First-principles data

compound	symmetry	method	result
tetragonal SnCaLi2S4	I-42m	DFT (r2SCAN)	largest coupling of a longitudinal thickness vibration 9.6 %; largest longitudinal piezoelectric strain coefficient 35.3 pC/N; largest longitudinal piezoelectric stress coefficient 0.85 C/m²; largest transverse coefficient e31,f of a clamped film 1.60 C/m²; largest longitudinal piezoelectric voltage coefficient 220.9 mV m/N; largest harvesting figure e31,f²/ε 18.8 GPa
BaGa2GeS6	P1	r²SCAN+rVV10	largest coupling of a longitudinal thickness vibration 3.3 %; largest longitudinal piezoelectric strain coefficient 13.8 pC/N; largest longitudinal piezoelectric stress coefficient 0.57 C/m²; largest longitudinal piezoelectric voltage coefficient 124.6 mV m/N; hydrostatic piezoelectric coefficient 3.8 pC/N; largest piezoelectric shear coefficient 26.2 pC/N
Na5Li4Ta3S12	Pmn21	DFT (r2SCAN)	largest coupling of a longitudinal thickness vibration 18.8 %; largest longitudinal piezoelectric strain coefficient 73.4 pC/N; largest longitudinal piezoelectric stress coefficient 0.61 C/m²; largest transverse coefficient e31,f of a clamped film 0.86 C/m²; largest longitudinal piezoelectric voltage coefficient 589.3 mV m/N; largest harvesting figure e31,f²/ε 9.0 GPa
monoclinic ErTlP2Se6	P21	r²SCAN+rVV10	largest coupling of a longitudinal thickness vibration 0.5 %; largest longitudinal piezoelectric strain coefficient 4.1 pC/N; largest longitudinal piezoelectric stress coefficient 0.17 C/m²; largest transverse coefficient e31,f of a clamped film 0.12 C/m²; largest longitudinal piezoelectric voltage coefficient 38.2 mV m/N; largest harvesting figure e31,f²/ε 0.1 GPa
hexagonal CaCO3	P6322	DFT (r2SCAN)	largest coupling of a longitudinal thickness vibration 0.0 %; largest longitudinal piezoelectric strain coefficient 0.0 pC/N; largest longitudinal piezoelectric stress coefficient 0.00 C/m²; largest longitudinal piezoelectric voltage coefficient 0 mV m/N; hydrostatic piezoelectric coefficient 0.0 pC/N; largest piezoelectric shear coefficient 5.2 pC/N
orthorhombic BeLi2H4	Pmn21	DFT (r2SCAN)	largest coupling of a longitudinal thickness vibration 11.9 %; largest longitudinal piezoelectric strain coefficient 21.0 pC/N; largest longitudinal piezoelectric stress coefficient 0.51 C/m²; largest transverse coefficient e31,f of a clamped film 0.55 C/m²; largest longitudinal piezoelectric voltage coefficient 292.0 mV m/N; largest harvesting figure e31,f²/ε 4.8 GPa
trigonal MoO3	P31c	DFT (r2SCAN)	largest coupling of a longitudinal thickness vibration 59.7 %; largest longitudinal piezoelectric strain coefficient 56.2 pC/N; largest longitudinal piezoelectric stress coefficient 2.57 C/m²; largest transverse coefficient e31,f of a clamped film 3.56 C/m²; largest longitudinal piezoelectric voltage coefficient 237.0 mV m/N; largest harvesting figure e31,f²/ε 58.6 GPa
orthorhombic Na4Cr2O8·3H2O	Fdd2	DFT (r2SCAN)	largest coupling of a longitudinal thickness vibration 0.6 %; largest longitudinal piezoelectric strain coefficient 3.1 pC/N; largest longitudinal piezoelectric stress coefficient 0.14 C/m²; largest transverse coefficient e31,f of a clamped film 0.12 C/m²; largest longitudinal piezoelectric voltage coefficient 55.1 mV m/N; largest harvesting figure e31,f²/ε 0.2 GPa
hexagonal MgS	P63mc	DFT (r2SCAN)	largest coupling of a longitudinal thickness vibration 3.8 %; largest longitudinal piezoelectric strain coefficient 8.1 pC/N; largest longitudinal piezoelectric stress coefficient 0.47 C/m²; largest transverse coefficient e31,f of a clamped film 0.41 C/m²; largest longitudinal piezoelectric voltage coefficient 129.0 mV m/N; largest harvesting figure e31,f²/ε 2.8 GPa
LN-type TiZnO3	-	DFT (r2SCAN)	largest coupling of a longitudinal thickness vibration 11.0 %; largest longitudinal piezoelectric strain coefficient 20.0 pC/N; largest longitudinal piezoelectric stress coefficient 3.13 C/m²; largest transverse coefficient e31,f of a clamped film 3.00 C/m²; largest longitudinal piezoelectric voltage coefficient 53.3 mV m/N; largest harvesting figure e31,f²/ε 24.0 GPa
2H beta-CuSCN	-	DFT (r2SCAN)	largest coupling of a longitudinal thickness vibration 0.0 %; largest longitudinal piezoelectric strain coefficient 1.0 pC/N; largest longitudinal piezoelectric stress coefficient 0.06 C/m²; largest transverse coefficient e31,f of a clamped film 0.07 C/m²; largest longitudinal piezoelectric voltage coefficient 20.5 mV m/N; largest harvesting figure e31,f²/ε 0.1 GPa
rhombohedral Zn4KSb3O12	R3	DFT (r2SCAN)	largest coupling of a longitudinal thickness vibration 1.2 %; largest longitudinal piezoelectric strain coefficient 4.5 pC/N; largest longitudinal piezoelectric stress coefficient 0.44 C/m²; largest transverse coefficient e31,f of a clamped film 0.64 C/m²; largest longitudinal piezoelectric voltage coefficient 54.7 mV m/N; largest harvesting figure e31,f²/ε 5.2 GPa